{"compound": "interstitial O in the subsurface of Si-terminated PtSi(011)", "system": "b < a < c, O adlayer at 5.1 nm⁻² (4/cell), most weakly held adatom, most stable subsurface site (≤ 2.37 Å), coadsorbed atoms left on the surface", "method": "rev-vdW-DF2", "remark": "the layer reconstructs the surface, and other reconstructions may be lower; a whole plane shifted sideways, so it may depend on the slab's size; metastable, as a structure with a displaced host atom lies over 1 eV lower", "signed vertical distance of O above the clean slab's top atoms [Å]": -2.48, "r(O–nearest Si) [Å]": 1.71, "d(O–O) to the nearest other atom of the adlayer [Å]": 4.43, "O Bader charge [e]": -1.53}
{"compound": "atomic O adsorbate on the CoAl (110) facet terminated by both Al and Co", "system": "oxygen overlayer of 4.4 atoms/nm² (3 per cell), most loosely bound atom at its most stable binding site, others left adsorbed", "method": "rev-vdW-DF2", "signed vertical distance of O above the clean slab's top atoms [Å]": 1.05, "r(O–nearest Al) [Å]": 1.80, "r(O–nearest Co) [Å]": 1.89, "d(O–O) to the nearest other atom of the adlayer [Å]": 2.84, "O Bader charge [e]": -1.43}
{"compound": "subsurface interstitial O in stepped Rh(211)", "system": "1.4 O/nm², most stable site at a depth of 2.15–4.3 Å", "method": "rev-vdW-DF2", "signed vertical distance of O above the clean slab's top atoms [Å]": -2.97, "r(O–nearest Rh) [Å]": 1.91, "O Bader charge [e]": -0.81}
{"compound": "interstitial O in the subsurface of Al-terminated RuAl(100)", "system": "weakest-bound O at 5.6 atoms/nm² (4/cell), most stable site at 2.15–4.3 Å depth, others still adsorbed", "method": "rev-vdW-DF2", "signed vertical distance of O above the clean slab's top atoms [Å]": -2.61, "r(O–nearest Al) [Å]": 1.80, "r(O–nearest Ru) [Å]": 2.22, "d(O–O) to the nearest other atom of the adlayer [Å]": 4.95, "O Bader charge [e]": -1.40}